Computed values

[PET-MAD-S 1.6+D3(BJ) (machine-learned potential)] Cs2PtF4BrCl in I4mm (remark: doubtful: the cell and its end members may not have kept one structure): energy of mixing from Cs2PtF4Cl2 and Cs2PtF4Br2 in the I4/mmm structure = -0.769 meV/atom